{"formula": "V3Cr2Ru", "sg": "No. 123", "xc": "GAM", "DOS within ~0.2 eV of E_F [states/eV per atom]": 0.716}
{"formula": "Hf2NbAg", "sg": "No. 123", "case": "(110) surface, 4.8 Å thick film", "xc": "HISS", "remark": "doubtful: it includes the strain energy of another functional's geometry", "γ_surf [J/m^2]": 2.0}
{"formula": "InGaS3", "sg": "No. 169", "xc": "optB88-vdW", "remark": "doubtful: it includes the strain energy of another functional's geometry", "E_form [eV atom⁻¹]": -0.8}
{"formula": "Cu2RhSe4", "sg": "P2/m", "case": "(001) surface, 5.7 Å film", "xc": "HSE", "DOS within ~0.2 eV of E_F [states/eV per atom]": 0.416}
{"formula": "YGa2Sb", "sg": "No. 123", "case": "substitutional Bi impurity at the Sb site, on 1 of 8 sublattice sites", "xc": "PET-OMAD-S (machine-learned potential)", "substitutional energy [eV]": 0.3}
{"formula": "MgMn2P2O8F2", "sg": "No. 1", "case": "neutral antisite Mg on the Mn sublattice (site 1 of 2), 30-atom supercell, referenced to the pure elements", "xc": "r²SCAN", "energy of formation [eV]": -1.7}
{"formula": "Ba2MgZn3Si4", "sg": "No. 115", "case": "substitutional La impurity at the Ba site, on 1 of 8 sublattice sites", "xc": "SevenNet-0 (machine-learned potential)", "substitutional energy [eV]": -0.9}
{"formula": "ZnAl2Se4", "sg": "No. 121", "case": "(101) surface, 14.6 Å thick film", "xc": "GGA-PBEsol", "electron affinity (EA) [eV]": 4.1}
{"formula": "Pb2STe", "sg": "R-3m", "case": "neutral Pb-on-Te antisite, 32-atom cell, from the pure elements", "xc": "GGA-PBEsol", "energy of formation [eV]": 2.3}
{"formula": "CaMg2Rh", "sg": "No. 62", "xc": "GGA-PBEsol", "bulk modulus B [GPa]": 57}
{"formula": "BiPTe", "sg": "No. 62", "xc": "r²SCAN", "remark": "doubtful: it includes the strain energy of another functional's geometry", "E_form [eV atom⁻¹]": 0.1}
{"formula": "Zr3NbN4", "sg": "No. 166", "case": "(11-20) surface, 4.8 Å thick film", "xc": "HISS", "workfunction [eV]": 3.0}
{"formula": "YHf5N6", "sg": "No. 12", "case": "(010) surface, 4.8 Å thick film", "xc": "HSEsol", "calculated energy band gap [eV]": 0.0}
{"formula": "TaMo7N8", "sg": "No. 8", "case": "neutral Mo vacancy defect (site 1 of 5), 32-atom supercell, referenced to the pure elements", "xc": "HSE", "remark": "doubtful: it includes the strain energy of another functional's geometry", "energy of formation [eV]": 1.6}
{"formula": "PtAgCu2", "sg": "No. 166", "xc": "PET-OMat-S (machine-learned potential)", "G_H [GPa]": 48.26, "Hill Young's modulus E_H [GPa]": 130.5, "elastic stiffness coefficient c11 [GPa]": 239.5, "elastic stiffness coefficient c12 [GPa]": 114.2, "elastic stiffness coefficient c13 [GPa]": 101.4, "elastic stiffness coefficient c33 [GPa]": 217.1}
{"formula": "Al3BN2P2", "sg": "No. 156", "case": "(11-20) surface, 8.2 Å thick film", "xc": "vdW-DF-cx", "ionisation energy [eV]": 4.8}
{"formula": "La3Au2Si4", "sg": "No. 12", "case": "(010) surface, 8.5 Å thick film", "xc": "optB88-vdW", "DOS within ~0.2 eV of E_F [states/eV per atom]": 0.509}
{"formula": "BeGeN2", "sg": "No. 33", "case": "(100) surface, 12.9 Å thick film", "xc": "HSE", "electron affinity (EA) [eV]": 3.5}
{"formula": "Pt3Sb2", "sg": "No. 72", "case": "(010) surface, 11.0 Å thick film", "xc": "r2SCAN+D3(BJ)", "workfunction [eV]": 4.8}
{"formula": "Ru5Ni", "sg": "R32", "case": "Cu substituting for Ni, 1 in 4", "xc": "GGA-PBEsol", "substitutional energy [eV]": 0.5}
{"formula": "CaO3", "case": "(010)-oriented slab, t ≈ 9 Å, outermost O atoms replaced with Se", "xc": "GGA-PBEsol", "electron affinity (EA) [eV]": 4.2}
{"formula": "Ca2Y3S6", "sg": "C2/m", "xc": "HSE", "remark": "doubtful", "DOS within ~0.4 eV of E_F [states/eV per atom]": 0.214}
{"formula": "TaTi3Mn8Al4", "sg": "No. 221", "xc": "SevenNet-0 (machine-learned potential)", "volume per atom [Å³ per atom]": 13}
{"formula": "Ga5AlAs5Sb", "sg": "No. 6", "case": "neutral Ga vacancy defect (site 4 of 5), 24-atom supercell, referenced to the pure elements", "xc": "SevenNet-0 (machine-learned potential)", "energy of formation [eV]": 1.3}